Calculated properties

GGA-PBEsol run on rutile SnO2, +2% uniaxial strain along [100] finished: CBM effective mass = 0.18 mₑ; vs lab value: unstrained SnO2 (rutile, P42/mnm): electron mass 0.24 m_e